First-principles data

NiCo3S4 [R-3m] by r2SCAN+rVV10 → formation energy -0.39 eV per atom